How well do first-principles methods describe LaNi (Cmcm)?

Formation energy: calculated: RPA, on the r2SCAN structure -0.22 eV/atom; HSE06 -0.305 eV/atom; B3LYP -0.456 eV/atom; PBE0 -0.301 eV/atom; LDA -0.291 eV/atom; PBEsol -0.286 eV/atom; optB88-vdW -0.399 eV/atom; revPBE -0.329 eV/atom; revTPSS -0.207 eV/atom; PBE -0.324 eV/atom; r2SCAN+D3 -0.254 eV/atom; HSE06+D3 -0.315 eV/atom; AM05 -0.269 eV/atom; r²SCAN -0.264 eV/atom | lab: -49.6 kJ/mol, or -0.257 eV/atom (formation enthalpy, CrB type)
Debye temperature: calculated: r²SCAN 160 K | lab: 166 K (CrB type, from Bloch-Grüneisen fit to resistivity, Bloch-Grüneisen resistivity fit)
Band gap: calculated: mBEEF 0.00 eV; v2-sregTM 0.00 eV; HSE06 0.00 eV; r²SCAN 0.00 eV; PBE 0.00 eV; PBEsol 0.00 eV; HISS+SOC 0.00 eV; vdW-DF-cx 0.00 eV; vdW-DF 0.00 eV; r2SCAN+rVV10 0.00 eV; PBEsol+DMFT 0.00 eV; PBEsol+SOC 0.00 eV | lab: 0 eV (a metal, no gap)